Crystal & Symmetry & Theory & Remark & E$_{form}$ [eV atom⁻¹] \\
\hline
Mo2NiRh & Pmm2 & DFT-HSE06 & doubtful: it includes the strain energy of another functional's geometry & -0.04 \\